| Compound | Symmetry | Functional | Result |
|---|---|---|---|
| tetragonal PdPt4Au | P4/mmm, #123 | r2SCAN | average partial charge on palladium by Bader partitioning 0.14 e; average partial charge on platinum by Bader partitioning -0.04 e; average partial charge on gold by Bader partitioning 0.03 e |
| tetragonal CaY2ScCo | P4/mmm, #123 | r2SCAN | average partial charge on calcium by Bader partitioning 1.05 e; average partial charge on yttrium by Bader partitioning 0.84 e; average partial charge on scandium by Bader partitioning 0.76 e; average partial charge on cobalt by Bader partitioning -3.48 e |
| orthorhombic Ca5Po4Se | Immm, #71 | r2SCAN+rVV10 | average partial charge on calcium by Bader partitioning 1.46 e; average partial charge on polonium by Bader partitioning -1.44 e; average partial charge on selenium by Bader partitioning -1.54 e |
| tetragonal Ca2FeNi3P4 | P-4m2, #115 | r2SCAN | average partial charge on calcium by Bader partitioning 1.39 e; average partial charge on iron by Bader partitioning 0.51 e; average partial charge on nickel by Bader partitioning -0.07 e; average partial charge on phosphorus by Bader partitioning -0.77 e |
| orthorhombic Mg11Ni4Ga9 | Cmmm, #65 | r2SCAN | average partial charge on magnesium by Bader partitioning 1.52 e; average partial charge on nickel by Bader partitioning -1.61 e; average partial charge on gallium by Bader partitioning -1.15 e |
| tetragonal La2TiPt3Ge4 | P-4m2, #115 | r2SCAN | average partial charge on lanthanum by Bader partitioning 1.62 e; average partial charge on titanium by Bader partitioning 1.31 e; average partial charge on platinum by Bader partitioning -1.32 e; average partial charge on germanium by Bader partitioning -0.15 e |
| monoclinic Pr2W2O9 | P2_1/c, #14 | r2SCAN | average partial charge on praseodymium by Bader partitioning 2.32 e; average partial charge on tungsten by Bader partitioning 3.11 e; average partial charge on oxygen by Bader partitioning -1.21 e |
| SnHBr3 | P21/c | r2SCAN+rVV10 | average partial charge on tin by Bader partitioning 1.19 e; average partial charge on hydrogen by Bader partitioning 0.20 e; average partial charge on bromine by Bader partitioning -0.46 e |
| K3CuF6 | P21/c | r2SCAN | average partial charge on potassium by Bader partitioning 0.90 e; average partial charge on copper by Bader partitioning 1.75 e; average partial charge on fluorine by Bader partitioning -0.74 e |
| tetragonal La2Pt3AgAs4 | P-4m2, #115 | r2SCAN | average partial charge on lanthanum by Bader partitioning 1.68 e; average partial charge on platinum by Bader partitioning -0.81 e; average partial charge on silver by Bader partitioning -0.03 e; average partial charge on arsenic by Bader partitioning -0.23 e |
| monoclinic K2Zr6O13 | C2/m, #12 | r2SCAN | average partial charge on potassium by Bader partitioning 0.88 e; average partial charge on zirconium by Bader partitioning 2.64 e; average partial charge on oxygen by Bader partitioning -1.35 e |
| monoclinic silver tellurite | P2_1/c, #14 | r2SCAN | average partial charge on silver by Bader partitioning 0.65 e; average partial charge on tellurium by Bader partitioning 2.26 e; average partial charge on oxygen by Bader partitioning -1.19 e |